Computed values

According to PBEsol, LiSbS (space group P2_1/m) (remark: without LO-TO splitting) has a highest phonon wavenumber at q = 0 (without LO–TO splitting) of 399 cm^-1.